With r2SCAN meta-GGA, we obtain for Al₂Ga₄InN₇ [R3m, #160] a mean atomic volume of 11.7 Å3/atom.
With GGA-PBEsol, we obtain for Zn₃AsCl₃ [Pm, #6] a mean atomic volume of 25.0 Å3/atom.
Calculations on H₅NCl₂ [Imm2, #44] with rev-vdW-DF2 yield a mean atomic volume of 13.9 Å3/atom.
With r2SCAN meta-GGA, we obtain for VSnF₅ [Immm, #71] ((001)-layered antiferromagnetic order) a mean atomic volume of 16.3 Å3/atom.